Simulation summary

With MACE-MPA-0+D3(BJ) (machine-learned potential), we obtain for a (11-20)-oriented surface of GaBP2 (space group R3m, No. 160) (thickness t = 3.5 Å) an E_surf of 0.79 J m-2.
With PET-OMat-S (machine-learned potential), we obtain for the (11-20) surface of CdHgSSe (space group R3m) (6.3 Å film) an E_surf of 0.24 J m-2.
With DFT-PBEsol, we obtain for a (010)-oriented surface of gamma-alane (thickness t = 3.7 Å) an IP of 6.09 eV.
With DFT (LDA), we obtain for a 2D slab of TiPtSe2Te2 (space group Pm, No. 6) (2 layers thick) (remark: doubtful) an electron work function of 5.20 eV.
With DFT (LDA), we obtain for Fe2Co3Ni3 (space group P-4m2) a near-Fermi-level density of states (DOS, window half-width ≈ 0.4 eV) of 1.049 states/eV per atom, a DOS spin polarization near EF of -28.87 % and a maximum local spin moment of 2.589 μ_B.
Calculations on Lu substituting for La in RbLaS2 (space group R-3m) (1 in 7) with DFT-r2SCAN yield a lattice constant a of 4.269 Å, a length of lattice vector c of 22.98 Å, a ⟨dNN⟩ (dopant site, 6-fold coordination) of 2.756 Å and a volume change per atom of -2.187 %.
With r²SCAN+D3(BJ), we obtain for a neutral S vacancy (site 4 of 4) in TaW3S8 (space group Pmm2) (24-atom cell, from the pure elements) a formation enthalpy of 3.15 eV.
Calculations on a (010)-oriented surface of FeNiB2 (space group Pmc21, No. 26) (thickness t = 3.9 Å) with DFT-PBE (remark: doubtful) yield a near-Fermi-level density of states (DOS, window half-width ≈ 0.2 eV) of 1.123 states/eV per atom.
Calculations on ilmenite magnesium titanate with DFT-r2SCAN yield a lattice constant a of 5.054 Å, a length of lattice vector c of 13.88 Å, a D_calc of 3.900 g/cc, a mean nearest-neighbour distance of 1.900 Å and a min. internuclear distance of 1.864 Å. In the lab, it shows a = 5.053, c = 13.89 Å (ilmenite, powder) and a density of 3.89 g/cm³.
Calculations on KNaNiF6 (space group F-43m) with PBE+U yield an average volume per atom of 14.2 A^3/atom.
Calculations on the (110) surface of Fe2CoPd (space group P4/mmm) (7.8 Å film) with DFT-PBE yield an E_surf of 2.00 J m-2.
Calculations on HfSn2S5Se (space group P3m1, No. 156) with r²SCAN+D3(BJ) yield a lattice constant a of 3.676 Å and a length of lattice vector c of 17.95 Å.
With DFT-PBE, we obtain for Ni substituting for Cu in CuZn2InSe4 (space group I-42m) (1 in 4) a lattice constant a of 5.807 Å, a length of lattice vector c of 11.62 Å, a ⟨dNN⟩ (dopant site, 4-fold coordination) of 2.387 Å and a volume change per atom of -0.178 %.
Calculations on a (010)-oriented surface of Hg2ZnTe3 (space group Imm2, No. 44) (thickness t = 13.7 Å) with DFT-HSE06 yield a CBM depth below vacuum of 4.27 eV.
Calculations on TaNbPt2SSe7 (space group Pm, No. 6) with DFT-PBEsol yield a near-Fermi-level density of states (DOS, window half-width ≈ 0.4 eV) of 0.390 states/eV per atom.
With DFT-PBE, we obtain for the neutral C self-interstitial in Ti4C3N (space group Pm-3m, No. 221) (supercell size: 32 atoms, reference: pure elements) (remark: doubtful: it includes the strain energy of another functional's geometry) a formation enthalpy of 4.09 eV.